First-principles data

At the r²SCAN+rVV10 level, Rb5NdO4 in Pmmn (remark: 4f levels left out) shows a computed lowest direct bandgap of 1.94 eV. According to HSE06, Ca2CdN2 in I4/mmm has a computed lowest direct bandgap of 1.72 eV and a computed electronic band gap Eg with SOC included of 0.85 eV. According to HSE06, C8H10K4O13 in C2 has a computed lowest direct bandgap of 6.37 eV and a computed electronic band gap Eg with SOC included of 6.32 eV. At the HSE06 level, Dion–Jacobson CsBiNb2O7 shows a computed lowest direct bandgap of 4.10 eV, a computed electronic band gap Eg with SOC included of 3.93 eV and a computed minimum direct band gap with spin-orbit coupling of 4.10 eV.